{"formula": "BiCdK2SbSr", "sg": "Pmc21", "xc": "r2SCAN+rVV10", "electric field gradient Vzz at Bi [×10²¹ V/m²]": -46.4, "EFG asymmetry parameter η at the Bi site": 0.94, "Bi NQCC (absolute value) [MHz]": 473, "highest ν_NQR(Bi) [MHz]": 72.9, "electric field gradient Vzz at Sb [×10²¹ V/m²]": -19.9, "EFG asymmetry parameter η at the Sb site": 0.82}
{"formula": "FePd4V", "sg": "P4/mmm", "xc": "DFT-r2SCAN", "electric field gradient Vzz at V [×10²¹ V/m²]": 2.98, "EFG asymmetry parameter η at the V site": 0.34, "V NQCC (absolute value) [MHz]": 3.74, "highest ν_NQR(V) [MHz]": 0.793, "electric field gradient Vzz at Fe [×10²¹ V/m²]": 2.80, "EFG asymmetry parameter η at the Fe site": 0.25}
{"formula": "B2O6Rb2Th", "sg": "R-3m", "xc": "DFT-r2SCAN", "electric field gradient Vzz at O [×10²¹ V/m²]": -5.73, "EFG asymmetry parameter η at the O site": 0.79, "O NQCC (absolute value) [MHz]": 3.55, "highest ν_NQR(O) [MHz]": 0.971}
{"formula": "AgLa8Zn2", "sg": "C2/m", "xc": "DFT-r2SCAN", "electric field gradient Vzz at Ag [×10²¹ V/m²]": -2.34, "EFG asymmetry parameter η at the Ag site": 0.33, "electric field gradient Vzz at Zn [×10²¹ V/m²]": -2.91, "EFG asymmetry parameter η at the Zn site": 0.26, "Zn NQCC (absolute value) [MHz]": 8.60, "highest ν_NQR(Zn) [MHz]": 2.54}
{"formula": "RhSn2Sr", "sg": "Cmcm", "xc": "DFT-r2SCAN", "electric field gradient Vzz at Sr [×10²¹ V/m²]": -5.39, "EFG asymmetry parameter η at the Sr site": 0.78, "Sr NQCC (absolute value) [MHz]": 39.7, "highest ν_NQR(Sr) [MHz]": 6.29, "electric field gradient Vzz at Rh [×10²¹ V/m²]": -3.72, "EFG asymmetry parameter η at the Rh site": 0.00}
{"formula": "AgAsSeO6", "sg": "P312", "xc": "DFT-r2SCAN", "electric field gradient Vzz at Se [×10²¹ V/m²]": 1.59, "EFG asymmetry parameter η at the Se site": 0.00, "electric field gradient Vzz at O [×10²¹ V/m²]": -14.5, "EFG asymmetry parameter η at the O site": 0.91, "O NQCC (absolute value) [MHz]": 8.95, "highest ν_NQR(O) [MHz]": 2.40}
{"formula": "HgKNaSe2", "sg": "P2/c", "xc": "r2SCAN+rVV10", "electric field gradient Vzz at K [×10²¹ V/m²]": 1.50, "EFG asymmetry parameter η at the K site": 0.77, "K NQCC (absolute value) [MHz]": 2.18, "highest ν_NQR(K) [MHz]": 1.19, "electric field gradient Vzz at Na [×10²¹ V/m²]": 0.86, "EFG asymmetry parameter η at the Na site": 0.18}
{"formula": "LaNpSn6", "sg": "P4/mmm", "xc": "DFT-r2SCAN", "electric field gradient Vzz at La [×10²¹ V/m²]": 1.23, "EFG asymmetry parameter η at the La site": 0.39, "La NQCC (absolute value) [MHz]": 6.13, "highest ν_NQR(La) [MHz]": 1.29}
{"formula": "C34H32N2O4", "sg": "P-1", "xc": "r2SCAN+rVV10", "electric field gradient Vzz at N [×10²¹ V/m²]": 2.68, "EFG asymmetry parameter η at the N site": 0.29, "N NQCC (absolute value) [MHz]": 1.33, "highest ν_NQR(N) [MHz]": 1.09}
{"formula": "MgGaON", "sg": "Pca21", "xc": "DFT-r2SCAN", "electric field gradient Vzz at N [×10²¹ V/m²]": -2.99, "EFG asymmetry parameter η at the N site": 0.07, "N NQCC (absolute value) [MHz]": 1.48, "highest ν_NQR(N) [MHz]": 1.13}
{"formula": "C3Hf4MoN2", "sg": "R-3m", "xc": "DFT-r2SCAN", "electric field gradient Vzz at Mo [×10²¹ V/m²]": -5.09, "EFG asymmetry parameter η at the Mo site": 0.00, "Mo NQCC (absolute value) [MHz]": 2.71, "highest ν_NQR(Mo) [MHz]": 0.813, "electric field gradient Vzz at N [×10²¹ V/m²]": -0.50, "EFG asymmetry parameter η at the N site": 0.00}
{"formula": "O8Ti3Zn2", "sg": "R-3m", "xc": "DFT-r2SCAN", "electric field gradient Vzz at Zn [×10²¹ V/m²]": 1.88, "EFG asymmetry parameter η at the Zn site": 0.00, "Zn NQCC (absolute value) [MHz]": 5.53, "highest ν_NQR(Zn) [MHz]": 1.66, "electric field gradient Vzz at Ti [×10²¹ V/m²]": 7.17, "EFG asymmetry parameter η at the Ti site": 0.28}
{"formula": "CoLa4Sb2", "sg": "I4/mmm", "xc": "r2SCAN+rVV10", "electric field gradient Vzz at Co [×10²¹ V/m²]": -13.8, "EFG asymmetry parameter η at the Co site": 0.00, "Co NQCC (absolute value) [MHz]": 140, "highest ν_NQR(Co) [MHz]": 29.9, "electric field gradient Vzz at Sb [×10²¹ V/m²]": -2.74, "EFG asymmetry parameter η at the Sb site": 0.00}
{"formula": "In2MoO8Sn", "sg": "Cmmm", "xc": "DFT-r2SCAN", "electric field gradient Vzz at In [×10²¹ V/m²]": 6.74, "EFG asymmetry parameter η at the In site": 0.57, "In NQCC (absolute value) [MHz]": 126, "highest ν_NQR(In) [MHz]": 20.4, "electric field gradient Vzz at Sn [×10²¹ V/m²]": -20.3, "EFG asymmetry parameter η at the Sn site": 0.40}
{"formula": "Cs3Sr2US6", "sg": "C2/m", "xc": "r2SCAN+rVV10", "electric field gradient Vzz at Sr [×10²¹ V/m²]": 3.46, "EFG asymmetry parameter η at the Sr site": 0.17, "Sr NQCC (absolute value) [MHz]": 25.5, "highest ν_NQR(Sr) [MHz]": 4.24}
{"formula": "Ag2Ca2Zn3", "sg": "C2/m", "xc": "DFT-r2SCAN", "electric field gradient Vzz at Ca [×10²¹ V/m²]": -0.91, "EFG asymmetry parameter η at the Ca site": 0.98, "Ca NQCC (absolute value) [MHz]": 0.896, "highest ν_NQR(Ca) [MHz]": 0.172, "electric field gradient Vzz at Ag [×10²¹ V/m²]": 9.63, "EFG asymmetry parameter η at the Ag site": 0.52}